Calculated properties

formula, space group, system, method, remark, electron effective mass [electron masses]
BeCd2SeTe2, Imm2, -, TASK, -, 0.18
In₂Ga₄Te₅Se, Cm, "2D slab, 1L", HSE06+D3(BJ), -, 0.24
Rb2LiCrBr6, P-3m1, -, r2SCAN+rVV10, doubtful, 1.38
Hf₂MoWO₁₀, Pm, -, DFT-r2SCAN, -, 0.98